Computed values

compound & symmetry & method & remark & enthalpy of mixing ΔH$_{mix}$ from the R-3m end members BaSnF$_{6}$ and SrSnF$_{6}$ [meV/atom] \\
\hline
BaSrSn2F12 & R-3m & vdW-DF3-opt2 & doubtful: it includes the strain energy of another functional's geometry & -0.362 \\